Computed values

With MS1, we obtain for Cr₄GaTe₄Se₄ [F4̄3m] (lattice fixed to that of Mo₄GaTe₄Se₄) a magnetization M of 0.85 Bohr magnetons per atom.

Calculations on CaRhO3 [Cmcm] with DFT (PBEsol) yield a ΔH_f of -1.83 eV atom⁻¹.

With DFT (PBEsol), we obtain for Sn₈GePb₇ [P4̄] (at p = 1 GPa) a cell volume per atom of 35.8 Å^3/atom.

With DFT (LDA), we obtain for Hf₃Nb₃Ge₂Si [P6̄2m] a ΔH_f of -0.54 eV atom⁻¹.